Calculated properties

formula & system & theory & remark & adsorption-induced vacuum level shift ΔE$_{vac}$ (relative to the surface without adsorbate) [eV] \\
\hline
amorphous HfO$_{2}$ with 6.7 OH groups/nm² & intact adsorbed tBuCOOH, adsorption density 0.84 nm⁻² & r2SCAN on r2SCAN+rVV10 geometries & one small patch, and a learned potential made the glass; at best metastable, as a reacted form is lower & -0.27 \\